Computed values

tetragonal MoSi2 (molybdenum disilicide) in I4/mmm, No. 139, freestanding 1.19-nm-thick (101)-oriented thin film, 12 atomic layers, both faces Si-terminated and cut 0.99 Å above the next Mo layer, with 7.4 Cl atoms/nm² adsorbed in an ordered layer on the top face by RPBE on rescaled r2SCAN geometries (remark: not checked against measurements; the adsorbed atoms are so close that they probably repel and overlap) -> adsorption energy per Cl atom relative to ½ Cl2 (negative = bound, no ZPE) -1.94 eV
cubic CoSi (cobalt monosilicide) in P213, No. 198, freestanding 0.76-nm-thick (111)-oriented thin film, 12 atomic layers, unlike faces with the top one Co-terminated and cut 0.71 Å above the next Si layer, with 3 Cl atoms/nm² adsorbed in an ordered layer on the top face by r2SCAN (remark: not checked against measurements; magnetic here, unlike the bulk, perhaps spuriously) -> adsorption energy per Cl atom relative to ½ Cl2 (negative = bound, no ZPE) -2.10 eV